Computed values

bare W(110) slab, reaction [C2H6N]* + Hf(MeCp)2Me(OMe) → Me* + [C2H6N]Hf(MeCp)2(OMe) (Hf(MeCp)2Me(OMe) = methoxo(methyl)bis(methylcyclopentadienyl)hafnium) at a full inhibitor layer of bis(dimethylamino)dimethylsilane (bound by SiMe2(NMe2)2 → SiC4H12N* + C2H6N*; 1.3 per nm²), cell footprint 1.48 nm² by rev-vdW-DF2//r²SCAN+rVV10 (remark: not checked against measurements; from a constrained structure, not a true saddle) => transition-state level, with the zero of energy at the separated reactants 2.09 eV, surface reaction barrier starting from the adsorbed state 2.76 eV
bare Cu(111), reaction [C2H3O2]* + HfCp2Cl2 → Cl* + [C2H3O2]Hf(C5H5)2Cl* (HfCp2Cl2 = dichlorobis(cyclopentadienyl)hafnium) at a full inhibitor layer of acetic acid (bound by AcOH → C2H3O2* + ½ H2; 6.7 per nm²), less one molecule per cell,, 1.48 nm² cell by optB88-vdW//r²SCAN+rVV10 (remark: not checked against measurements) => transition-state level, with the zero of energy at the separated reactants 0.40 eV, surface reaction barrier starting from the adsorbed state 1.18 eV, reaction energy to the adsorbed products, relative to the separated reactants -1.15 eV
Zr2Al2O7 with an amorphous structure, reaction Al-O + NH3 → Al-NH2 + H-O of one molecule with one Al-O bond, at one 1.85 Å bond of the attacked AlO5 unit, selected for low transition-state energy, the leaving O bound to 1 Al and 3 Zr at 91°, 101° and 110° from the bond by rev-vdW-DF2 on r²SCAN+rVV10 geometries (remark: barely checked against measurements; a learned potential made the glass; other bonds change too; probably about 0.2 eV too low, to judge by coupled cluster on molecules; the search is unsure in glasses with a metal; the attacked bond doesn't fully break) => saddle-point energy (isolated molecule + pristine glass taken as zero) 1.23 eV, activation energy relative to the molecule's lowest-energy state next to the bond 1.35 eV
amorphous Si3N4 with surface densities of 4.3 NH2 and 4.3 NH per nm², reaction Ru(chd)(CO)3 → RuC9H8O3(NH2)* (in which the surface's Si-N bond parts, with what it took from the surface in brackets; Ru(chd)(CO)3 = tricarbonyl(1,3-cyclohexadiene)ruthenium) at a full inhibitor layer of acetylacetone (enol) (bound by Hacac + NH2* → C5H7O2* + NH3; 3.4 per nm²), cell footprint 1.16 nm² by ωB97M-V//r²SCAN+rVV10 (remark: not checked against measurements; from a constrained structure, not a true saddle; its edge-sharing tetrahedra may be unusually reactive; one patch of a glass that a learned potential made; the slab has a lower form) => transition-state level, with the zero of energy at the separated reactants 3.85 eV, surface reaction barrier starting from the adsorbed state 4.52 eV, ΔETS, inhibited minus uninhibited surface, each at its best site 2.88 eV
non-crystalline HfO2 with 6.7 surface OH groups per square nanometer, reaction O-H* + Hf(OtBu)4 → O-Hf(OtBu)3* + tBuOH (Hf(OtBu)4 = tetrakis(tert-butoxo)hafnium) at a full inhibitor layer of butanethiol (bound by BuSH + OH* → C4H9S* + H2O; 3.3 per nm²), less one molecule per cell,, cell footprint 1.19 nm² by r²SCAN+rVV10 (remark: not checked against measurements; an unconfirmed saddle; one patch of a glass that a learned potential made) => transition-state level, with the zero of energy at the separated reactants -0.71 eV, ΔETS, inhibited minus uninhibited surface, each at its best site 1.37 eV
GeO2 with an amorphous structure, reaction Ge-O + H2O → Ge-OH + H-O of one molecule with one Ge-O bond, minimum over the sampled bonds of this type by r²SCAN+rVV10 (remark: barely checked against measurements; a learned potential made the glass; probably about 0.2 eV too low, to judge by coupled cluster on molecules) => saddle-point energy (isolated molecule + pristine glass taken as zero) -0.13 eV
methylated amorphous SiO2 (a model of SiOCH), with 2.8 Si-CH3 and 1.4 OH per nm², reaction O-H* + Ru(cymene)(chd) → O-Ru(chd)(cymene·H)* (Ru(cymene)(chd) = (1,3-cyclohexadiene)(p-cymene)ruthenium) at a full inhibitor layer of (dimethylamino)trimethylsilane (bound by SiMe3(NMe2) + H* → SiC3H9* + C2H7N; 0.7 per nm²), 1.45 nm² cell by rev-vdW-DF2//r²SCAN+rVV10 (remark: not checked against measurements; an unconfirmed saddle; one patch of a glass that a learned potential made; the slab may have a lower form) => transition-state level, with the zero of energy at the separated reactants 1.44 eV, surface reaction barrier starting from the adsorbed state 2.17 eV, ΔETS, inhibited minus uninhibited surface, each at its best site 0.67 eV
bare Ru(0001) slab, reaction Hf(MeCp)2Me(OMe) → Hf(MeCp)2(OMe)* + Me* (Hf(MeCp)2Me(OMe) = methoxo(methyl)bis(methylcyclopentadienyl)hafnium) at a full inhibitor layer of acetic acid (bound by AcOH → C2H3O2* + ½ H2; 7.6 per nm²), less one molecule per cell,, cell footprint 1.57 nm² by rev-vdW-DF2//r²SCAN+rVV10 (remark: not checked against measurements; a surface atom is drawn up, over an unknown barrier; from a constrained structure, not a true saddle; the inhibitors move aside, over an unknown barrier) => transition-state level, with the zero of energy at the separated reactants 4.09 eV, surface reaction barrier starting from the adsorbed state 4.60 eV, ΔETS, inhibited minus uninhibited surface, each at its best site 5.30 eV
borophosphosilicate glass with three B and two P to 14 Si (modelled as Si28B6P4O75), reaction P=O + H2O → P(OH)-OH of one molecule with one P=O bond, at one 1.45 Å bond picked as typical, with the attacked P bonded to O at 1.45, O at 1.56, O at 1.57 and O at 1.61 Å, and the double bond's O to 1 P by r²SCAN+rVV10 (remark: barely checked against measurements; the glass is a bond-switching model; probably about 0.2 eV too low, to judge by coupled cluster on molecules) => saddle-point energy (isolated molecule + pristine glass taken as zero) 0.81 eV, activation energy relative to the molecule's lowest-energy state next to the bond 1.51 eV
non-crystalline Al2O3 with 7.2 surface OH groups per square nanometer, reaction O-H* + Hf(NMe2)4 → O-Hf(NMe2)3* + HNMe2 (Hf(NMe2)4 = tetrakis(dimethylamido)hafnium) at a full inhibitor layer of bis(dimethylamino)dimethylsilane (bound by SiMe2(NMe2)2 + H* → SiC4H12N* + C2H7N; 1.8 per nm²), cell footprint 1.11 nm² by ωB97M-V//r²SCAN+rVV10 (remark: not checked against measurements; one patch of a glass that a learned potential made; the slab has a lower form; the top may be a constrained point on the way into the layer) => transition-state level, with the zero of energy at the separated reactants -0.51 eV, surface reaction barrier starting from the adsorbed state 0.21 eV
Cu2O(100) with a bridging OH density of 5.6 nm⁻², as a model of the native oxide on Cu, reaction Ru(tmm)(CO)3 → Ru(tmm)(CO)2* + CO (Ru(tmm)(CO)3 = tricarbonyl(trimethylenemethane)ruthenium) at a full inhibitor layer of bis(dimethylamino)dimethylsilane (bound by SiMe2(NMe2)2 + H* → SiC4H12N* + C2H7N; 1.4 per nm²), cell footprint 1.43 nm² by HSE06-D3(BJ)//r²SCAN+rVV10 (remark: not checked against measurements) => transition-state level, with the zero of energy at the separated reactants 1.33 eV, surface reaction barrier starting from the adsorbed state 2.04 eV, ΔETS, inhibited minus uninhibited surface, each at its best site 0.31 eV, reaction energy to the adsorbed products, relative to the separated reactants 1.08 eV, ΔEr for non-interacting reactants going to non-interacting products 1.11 eV
bare Mo(110) slab, reaction Mo(cht)(CO)3 → Mo(cht)(CO)2* + CO* (Mo(cht)(CO)3 = tricarbonyl(cycloheptatriene)molybdenum), cell footprint 1.12 nm² by r²SCAN+rVV10 (remark: this method missed its lab check on barriers; a higher saddle may lie on the way) => transition-state level, with the zero of energy at the separated reactants -5.60 eV
native cobalt oxide, modelled as wurtzite CoO(0001) with 5.7 bridging OH/nm², reaction MoCl5 → MoCl4* + Cl* at a full inhibitor layer of acetylacetone (enol) (bound by Hacac + OH* → C5H7O2* + H2O; 2.8 per nm²), cell footprint 1.40 nm² by HSE06-D3(BJ)//r²SCAN+rVV10 (remark: not checked against measurements; a higher saddle may lie on the way; from a constrained structure, not a true saddle; its electronic state is in doubt) => transition-state level, with the zero of energy at the separated reactants -2.24 eV, surface reaction barrier starting from the adsorbed state 1.44 eV, ΔETS, inhibited minus uninhibited surface, each at its best site 1.99 eV
a-WO3 surface (4.1 OH nm⁻²) representing the native oxide of tungsten, reaction [C2H3O2]* + MoO2Cl2 → Cl* + [C2H3O2]MoO2Cl at a full inhibitor layer of acetic acid (bound by AcOH + OH* → C2H3O2* + H2O; 3.4 per nm²), cell footprint 1.46 nm² by r²SCAN+rVV10 (remark: not checked against measurements; one patch of a glass that a learned potential made) => transition-state level, with the zero of energy at the separated reactants 1.12 eV, surface reaction barrier starting from the adsorbed state 2.05 eV, reaction energy to the adsorbed products, relative to the separated reactants -0.24 eV, ΔEr for non-interacting reactants going to non-interacting products 0.19 eV
amorphous TiO2 with 4.1 OH per nm², reaction O-H* + Hf(NMe2)4 → O-Hf(NMe2)3* + HNMe2 (Hf(NMe2)4 = tetrakis(dimethylamido)hafnium) at a full inhibitor layer of pyridine (bound by pyridine + H* → C5H6N*; 1.4 per nm²), 1.46 nm² cell by HSE06-D3(BJ)//r²SCAN+rVV10 (remark: not checked against measurements; from a constrained structure, not a true saddle; one patch of a glass that a learned potential made; the reference layer relaxed to a lower form) => transition-state level, with the zero of energy at the separated reactants -1.33 eV, surface reaction barrier starting from the adsorbed state 0.52 eV, ΔETS, inhibited minus uninhibited surface, each at its best site 1.00 eV
Si-rich a-SiN:H with 13 at.% H (Si52N56H16 model), reaction Si-Si + H2O → Si-OH + H-Si of one molecule with one Si-Si bond, for a typical Si–Si bond of 2.5 Å, with 3 N and 1 Si neighbors on the attacked atom and 3 N and 1 Si on the leaving atom, whose other bonds make angles of 81°, 109° and 133° with this bond by r²SCAN on r²SCAN+rVV10 geometries (remark: barely checked against measurements; the glass is a bond-switching model; probably about 0.2 eV too low, to judge by coupled cluster on molecules; the attacked bond doesn't fully break) => saddle-point energy (isolated molecule + pristine glass taken as zero) 1.70 eV, activation energy relative to the molecule's lowest-energy state next to the bond 2.22 eV
amorphous SiCN:H with a hydrogen content of 39 at.% (simulation cell Si36N22C28H54), reaction Si-H + HBr → Si-Br + H2 of one molecule with one Si-H bond, r(Si–H) = 1.49 Å, one bond selected for low E_product, attacked Si CN = 1 (H) + 3 (N), leaving H CN = 1 (Si) by r²SCAN+rVV10 (remark: barely checked against measurements; the glass is a bond-switching model; other bonds change too; probably about 0.2 eV too low, to judge by coupled cluster on molecules) => saddle-point energy (isolated molecule + pristine glass taken as zero) 0.91 eV, activation energy relative to the molecule's lowest-energy state next to the bond 0.68 eV